HSE06 ΔSCF on r2SCAN+rVV10 geometries predicts that an In atom (in C2H7InNO; bonded to O and N, and to 2 O of the surface) of the adsorbed product of the step O-In(NMe2)2* + H2O → O-In(NMe2)(OH)* + HNMe2 (earlier: In(NMe2)3 monomer binds at O-H and loses NMe2 as HNMe2) on amorphous InGaZnO4 with 6.9 OH groups/nm² (0.86 nm⁻² coverage) (remark: not checked against measurements; one small patch, and a learned potential made the glass; the surface is metastable, as it has a lower form; the product may have lower forms) has a core-level In 3d5/2 binding-energy shift (relative to In bonded to 3 N in gaseous In(NMe2)3) of -0.19 eV.